Calculated properties

DFT-r2SCAN predicts that the (20-23) face of CaYGa4 (P6/mmm) has a surface energy per unit area of 1.07 J m-2.

DFT-HSE06 predicts that GaAlS3 (P3c1) has a computed E_gap of 3.22 eV.

DFT-PBEsol predicts that Na2O2 (disodium peroxide) (Cmce) has an enthalpy of formation of -1.07 eV/atom. Measurements on Na2O2 (P-62m) find a formation enthalpy of -504.6 kJ/mol (298 K).

DFT-PBEsol predicts that Nb6Hg2Zn (I4/mmm) has a total magnetic moment per atom of 0.00 μB/atom.

DFT-r2SCAN gives BaCoN (Pnma) an enthalpy of formation of -0.55 eV/atom.

r2SCANh gives Mg11BeSnSi11As24 (P1) a computed E_gap of 1.96 eV.

DFT-r2SCAN predicts that Mg8Ni15RuIn8 (F-43m) has a calculated density of 7.54 g/cm³, an E_compound − E_competing phases of 26 meV/atom, a cohesive energy of 3.57 eV/atom and a DOS at the Fermi level of 0.52 per eV per atom.

DFT-HSE06 gives LaTiNbO6 (P212121) a computed lowest direct bandgap of 4.52 eV.